| Crystal | Space group | System | Theory | Remark | Result |
|---|---|---|---|---|---|
| wurtzite GaN co-doped with Zn (4.17% of cation sites) and Ti (4.17% of cation sites) | - | zero stress, one Ga44Zn2Ti2N48 special quasirandom structure (SQS), single-domain | GGA-PBEsol | not checked against measurements | e33 piezoelectric coefficient 0.78 C/m²; e31 piezoelectric coefficient -0.41 C/m²; e15 piezoelectric coefficient -0.27 C/m²; e31,f piezoelectric coefficient of a substrate-clamped film -0.62 C/m² |
| Br in place of one Si atom 0.4 Å below the Si-terminated ZrSi2(021) surface | - | axes c < a < b | RPBE on rescaled rev-vdW-DF2 geometries | the same calculation in rev-vdW-DF2 missed its lab check on pure metals | substitutional formation energy E_f (μ_Br from gaseous HBr minus 1/2 H2, μ_Si from bulk solid Si) -0.87 eV; segregation energy E_seg with respect to the same type of site at a depth of 5.3 Å (negative if this site is favoured) -3.17 eV |
| native oxide of tungsten, modeled as amorphous WO3 with 4.1 OH per nm² | - | full inhibitor layer of ethanol (bound by EtOH + OH* → C2H5O* + H2O), 1.46 nm² supercell, coverage of 3.4 molecules/nm² | r2SCAN+rVV10 | another form might fill its gaps; one patch of a glass that a learned potential made; this layer may not form | mean O–W bond distance between adsorbate and surface 1.87 Å; mean charge of a molecule's largest adsorbed fragment from Bader analysis -0.44 e; dipole moment change per cell with respect to the uninhibited surface (positive end outward = positive) 1.05 e Å |
| isolated neutral F–Sc atom pair | - | lowest-energy electronic solution found, head-on encounter, energy as ECM | scalar-relativistic MP2 | not checked against measurements | closest-approach distance at 1 eV 1.303 Å; closest-approach distance at 3 eV 1.262 Å; closest-approach distance at 10 eV 1.159 Å; closest-approach distance at 30 eV 0.988 Å; closest-approach distance at 100 eV 0.760 Å; closest-approach distance at 300 eV 0.572 Å |
| (101) face of alpha-cristobalite SiO2 carrying 4.9 hydroxyls per square nanometre as single silanols | - | surface O atom (bonded to H and Si, and to Hf of the adsorbate; level with the adsorbate-free surface's top heavy atom) beside the adsorbed product of the step Hf-O-H* + SiMe3(NMe2) → Hf-O-SiMe3* + HNMe2 (earlier: HfCl4 binds at O-H and loses Cl as HCl, then H2O replaces the grafted group's Cl with OH, releasing HCl (three times)), θ = 0.61 nm⁻² | r2SCAN+rVV10 | the product may have lower forms | internuclear distance of the oxygen-hydrogen bond 0.97 Å; internuclear distance of the oxygen-silicon bond 1.66 Å; substrate–adsorbate bond distance d(O–Hf) 2.40 Å |
| MnP-type zirconium monotelluride | - | r2SCAN-relaxed structure, b < c < a | LAK | - | vF (Fermi-surface average) 3.45 ×10⁵ m/s |
| isolated neutral Xe–Os atom pair | - | lowest of the calculated electronic states | scalar-relativistic r2SCAN | - | energy spacing of the two most stable electronic configurations identified at an interatomic distance of 0.4 Å 0.06 eV; energy spacing of the two most stable electronic configurations identified at an interatomic distance of 0.6 Å 0.21 eV; energy spacing of the two most stable electronic configurations identified at an interatomic distance of 0.7 Å 0.36 eV; energy spacing of the two most stable electronic configurations identified at an interatomic distance of 1.2 Å 0.14 eV; energy spacing of the two most stable electronic configurations identified at an interatomic distance of 1.3 Å 0.91 eV; energy spacing of the two most stable electronic configurations identified at an interatomic distance of 1.4 Å 0.93 eV |
| CH3C(O)CC(CH)O adsorbed on the Ir(211) surface | - | - | r2SCAN+rVV10//rev-vdW-DF2 | the same calculation in rev-vdW-DF2 missed its lab check | ΔEf (vs. CH4(g), H2O(g), H2(g)) 5.01 eV |
| non-crystalline HfSiO4 | - | reaction Hf-O + H2O → Hf-OH + H-O of one molecule with one Hf-O bond, attack at Hf in 6-fold O coordination, leaving O attached to 1 Si and 1 Hf with a bond angle of 103°, at one 2.01 Å bond selected for a low-energy TS | PBE0-D3(BJ) on r2SCAN+rVV10 geometries | a learned potential made the glass | calculated Eg (Γ point, unreacted cell without the molecule) 6.71 eV; calculated Eg(Γ) of the cell in the reactant complex 6.63 eV |
| amorphous Ta2O5 with 4.7 OH per nm², carrying the product of O-H* + Ru(EtCp)2 → O-Ru(EtCp)* + EtCpH | - | reaction Ru(EtCp)* + H2 → RuH* + EtCpH, 1.27 nm² cell | ωB97M-V//r2SCAN+rVV10 | not checked against measurements; one patch of a glass that a learned potential made; the slab has a lower form | ΔE_rxn (separated reactants → separated products, surface annealed) 3.77 eV |
| *SiH3Cl → *SiH2Cl + *H on Mo3Si(110) (Si-terminated) | - | - | harmonic transition-state theory on r2SCAN+rVV10//rev-vdW-DF2 | the same calculation in rev-vdW-DF2 missed its lab check on barriers | log10 of the forward rate constant in s⁻¹ at 200 °C 9.9; log10 of the forward rate constant in s⁻¹ at 300 °C 10.6; log10 of the forward rate constant in s⁻¹ at 400 °C 11.0; log10 of the probability of reaction per surface impingement from the gas at 300 °C 0.0 |
| In-Ga-Zn oxide (amorphous, 2:1:2 metal atomic ratio) | - | Zn atom (bonded to 4 O; to 5 O without the defect; 2.79 Å from the defect) at an O vacancy (charge +2; the missing O was bonded to 2 In and 1 Zn; nearest metals In at 2.3 Å, In at 2.4 Å, Zn at 2.8 Å, In at 2.8 Å and In at 3.1 Å) | LAK on r2SCAN geometries | such values missed their lab check; a learned potential made the glass | C_Q(⁶⁷Zn) 44.5 MHz |
| adsorption system of SiH2Cl2 on hydroxylated Al2O3(0001) (α phase), 15.3 bridging OH nm^-2 | - | molecularly adsorbed at 0.73 per nm² | r2SCAN+rVV10 | a bond of the surface opens | net charge of the adsorbed species by Bader partitioning 0.03 e; adsorption-induced vacuum level shift 1.23 eV |
| dissociation of Mo(CO)6* into Mo(CO)5* and CO* on the Mo(110) surface precovered with CO at 9.1 nm⁻² | - | A = 1.75 nm² | harmonic transition-state theory on rev-vdW-DF2 | this method missed its lab check on clean surfaces' barriers; may be too fast, as any rise to the separated fragments isn't counted | log10 of the forward rate constant in s⁻¹ at 200 °C 5.5; log10 of the forward rate constant in s⁻¹ at 300 °C 6.9; log10 of the forward rate constant in s⁻¹ at 400 °C 7.9; log₁₀ of the reaction probability per gas-surface collision at 300 °C, without blocking by the layer 0.0 |
| amorphous In-Ga-Zn oxide (In:Ga:Zn = 1:3:6) | - | Zn atom (bonded to 4 O; 3.69 Å from the defect) at an O vacancy holding one H (charge -1; as H on metal; the missing O was bonded to 1 In, 2 Ga and 1 Zn; nearest metals Ga at 1.7 Å, Ga at 1.7 Å, Zn at 1.9 Å, In at 2.6 Å and Ga at 3.2 Å) | LAK on r2SCAN geometries | such values missed their lab check; a learned potential made the glass; metals trap two of the electrons, and in HSE06 such forms are almost never as stable as charge +1 | C_Q(⁶⁷Zn) 20.5 MHz |
| α-gallium mononitride | - | interstitial Au diffusion, path: the lowest for long-range travel within one plane, charge +1 | r²SCAN | a rival form or path lies close; not checked against measurements | energy barrier to migration with the cell volume changed hydrostatically by -1.5% 1.051 eV; energy barrier to migration with the cell volume changed hydrostatically by +1.5% 1.005 eV; migration barrier Em (ε_biaxial = -2%, (001) plane) 1.433 eV; migration barrier Em (ε_biaxial = +2%, (001) plane) 0.754 eV; diffusion barrier for the most favourable orientation under uniaxial [100] loading, strain -1% 1.044 eV; diffusion barrier for the most favourable orientation under uniaxial [100] loading, strain +1% 0.962 eV |
| hydroxylated wurtzite ZnO(0001) (5.6 bridging OH/nm²) | - | reaction OH* + aniline → NHPh* + H2O, surface cell area 1.08 nm², p = 10 Pa | transition-state theory on optB88-vdW//r2SCAN+rVV10 | not checked against measurements; the polar slab has an unscreened field | Ea for desorption of the gaseous product (Arrhenius, 250 °C) 0.92 eV; log10 k_des (k_des in s⁻¹) for the gaseous product at 250 °C 7.6 |
| H on O's site in a stack of orthorhombic Hf0.5Zr0.5O2 between W(001) electrodes | - | 1.9 Å from the electrode's outer plane at interface 1, at a site bonded to 2 Hf + 1 W, 7.5×10¹³ per cm² | HSE | one site in one model | Bader electrons gained by the electrode from the defect 0.34; net Bader charge of the H atom -0.66 e |
| aluminium | Fm-3m | substrate-free layer, 0.23 nm thick, parallel to the (111) plane, 1-atomic-layer slab | PBEsol on rescaled r2SCAN geometries | this method missed its lab check on elements' work functions | work function 4.41 eV |
| zinc-blende aluminum monophosphide | - | W incorporated on the Al sublattice (W_Al) | DD-RSH-CAM | - | nearest-neighbour W–P distance, charge state +2 2.33 Å; distance of the W atom from the lattice site, charge +2 0.06 Å; nearest-neighbour W–P distance, charge state +1 2.37 Å; distance of the W atom from the lattice site, charge +1 0.05 Å; nearest-neighbour W–P distance, charge state 0 2.39 Å; distance of the W atom from the lattice site, charge 0 0.05 Å |
| LuNi4Sn | F-43m | relaxed using the r2SCAN functional | HSE06 + Boltzmann transport with a constant mean free path | not checked against measurements | relative resistivity change in a transverse magnetic field (orbital effect, averaged over three axes, B times mean free path of 100 T nm) 1.9 %; relative resistivity change in a transverse magnetic field (orbital effect, averaged over three axes, B times mean free path of 1000 T nm) 43 %; longitudinal orbital magnetoresistance Δρ/ρ at Bℓ = 100 T nm, averaged over three axes 0.79 %; longitudinal orbital magnetoresistance Δρ/ρ at Bℓ = 1000 T nm, averaged over three axes 17 % |
| *CH2CC → *CHCC + *H on CoSi2(111) (Si-terminated) | - | - | r2SCAN+rVV10//rev-vdW-DF2 | not checked against measurements | surface reaction energy ΔE, each adsorbate in its own cell 0.25 eV |
| isolated neutral Li–Ba atom pair | - | lowest state found, referenced to the free atoms | scalar-relativistic CCSD(T) | not checked against measurements; less sure, as one determinant describes the pair poorly | interatomic potential at 0.5 Å 406.8 eV |
| single Ti adatom on a free monolayer of MoS2, with one top S in 16 missing | - | before reaction with the surface | HSE06+D3(BJ)//r2SCAN+rVV10 | the same calculation in r2SCAN+rVV10 missed its lab check | energy released on adsorbing a free atom from vacuum (positive if exothermic) 5.42 eV |